Computed values

We ran DFT-r2SCAN on RhNiMg₂Sb₂(112) surface in P4̄m2, tetragonal (no spin) and found that its work function is 4.3 eV. When the (213) surface of D022 HfGa3 in I4/mmm is calculated with DFT-r2SCAN, the work function is 4.1 eV. We ran DFT-r2SCAN on the (110) surface of Ni12Si in Im-3 and found that its work function is 4.6 eV. We ran DFT-r2SCAN on La₃GeN(110) surface in Pm3̄m, cubic and found that its work function is 2.4 eV. We ran DFT-r2SCAN on Ti₆CN₅(131) surface in C2/m, monoclinic and found that its work function is 2.9 eV. When the (110) surface of VFeRuAl in P4/nmm is calculated with DFT-r2SCAN, the work function is 4.7 eV. We ran r2SCAN+rVV10 on Pd₉As₈(210) surface in Fm3̄m, cubic and found that its work function is 4.9 eV. When Co₂FeSi₃(010) surface in Pnma, orthorhombic is calculated with DFT-r2SCAN, the work function is 4.5 eV. We ran DFT-PBEsol on Re₂WTi(110) surface in Fm3̄m, cubic and found that its work function is 4.9 eV. We ran DFT-r2SCAN on the (013) surface of TiNiGe in Pnma (no spin) and found that its work function is 4.5 eV. We ran DFT-r2SCAN on Os₃TiSi₂(101̄2) surface in P3̄m1, trigonal and found that its work function is 4.8 eV. We ran r2SCAN+rVV10 on In₂IrLi(111) surface in Fm3̄m, cubic and found that its work function is 3.6 eV.